DFT results

PET-OMAD-S (machine-learned potential) gives HfZr2NbO8 [P-4m2] (-1.5% biaxial strain in the (001) plane) an energy relative to the unstrained structure of 9.076 meV/atom and an average in-plane stress (σ<sub>xx</sub> + σ<sub>yy</sub>)/2 (tensile > 0) of -8.964 GPa.
DFT (r2SCAN) predicts that AlNbO4 [Pbcn] has a unit-cell parameter a of 4.478 Å, a lattice parameter b of 11.30 Å, a cell parameter along the c axis of 4.760 Å, a volumetric mass density of 5.072 g/cm3, an average nearest-neighbor distance of 1.883 Å and a shortest Nb–neighbor distance in the first coordination shell of 1.910 Å.